Computed values

With HSE, we obtain for an N dangling bond, backed by two Si, with its N atom replaced by O, near the Si(001)/Si2N2O interface (depth in a-Si2N2O = 3.2 Å, relative to interface 2) (remark: one site in one model; not checked against measurements) a ΔE_rxn for passivation against O2 and N2 molecules at a mid-gap EF of Si (negative exothermic) of -4.59 eV. Calculations on the pre-reaction complex of the gas-phase protolysis MoH3Cl + H2 → MoH4 + HCl (spin triplet) with PW6B95-D3(BJ)//ωB97X-D3(BJ) (remark: not checked against measurements) yield an enthalpy at 298 K with respect to the infinitely separated reactants of -41.8 kJ mol⁻¹. With LAK on r2SCAN geometries, we obtain for an O atom (bonded to 2 In and 2 Ga at 1.93 to 2.25 Å) in amorphous In-Ga mixed oxide with a molar In-to-Ga ratio of 1:2 (melt-quench model no. 4, without defects) (remark: such values missed their lab check; a learned potential made the glass) a NQCC C_Q for ¹⁷O of -3.38 MHz. With dielectric-dependent range-separated hybrid r2SCAN, we obtain for free-standing 1T-HfS2 monolayer with an Co interstitial inside the layer (remark: a further charge may be stable) an exclusively stable charge state of 0.00 e. With HSE06-D3(BJ)//r2SCAN+rVV10, we obtain for the reaction YI* + F* + SiI4(g) → YI2* + SiFI3(g) at a top Y atom (originally bonded to 8 F) on YF3(010) (1.66 nm² cell) (remark: not checked against measurements) a reaction energy ΔE for taking up the ligand of -0.43 eV. Calculations on bromine in an interstitial position in Si2Ti (Cmcm) (lowest-energy site, Br kicks out Si and occupies its site, Br coordinated by 6 Ti and 7 Si, host Si displaced off-lattice, Br referenced to gas-phase Br2) with RPBE on rescaled r2SCAN geometries (remark: not checked against measurements; the lowest interstitial has a host atom off its site, which may take a high barrier to reach) yield an energy of solution ΔE_sol (ZPE not included) of 7.24 eV and an energy of solution corrected for zero-point vibrations using r2SCAN frequencies of 7.26 eV. With r2SCAN+rVV10, we obtain for the band of the Si-O stretch of OH bonded to Si (mixed with the motion of the slab's own bonds; 3 modes per cell) at the reacting site after the step O-HfCl3* + HCOOH → O-HfCl2(O2CH)* + HCl (earlier: HfCl4 binds at O-H and loses Cl as HCl) on SiO2(101) (α-cristobalite, 4.9 single silanols/nm²) (lateral cell size 1.6 nm²) (remark: not checked against measurements; the product may have lower forms) an IIR per cell (E ⊥ surface) of 94 km/mol. With HSE, we obtain for substitutional hafnium on the gallium site in AsGa (charge 0, spin 1/2, about D2 symmetry, nucleus: As with 3 Ga at 2.45 to 2.46 Å and 1 Hf at 2.58 Å, 2.58 Å from the atom with the most spin, mean of 4 alike) (remark: the isotropic part lacks core polarization; in a test radical the isotropic part was over 25% off the all-electron value) a ⁷⁵As A-tensor principal value closest to zero of -40.8 MHz, a ⁷⁵As A-tensor principal value (second largest in magnitude) of -45.9 MHz and a ⁷⁵As A-tensor principal value A3 (ordered by increasing magnitude) of -49.3 MHz.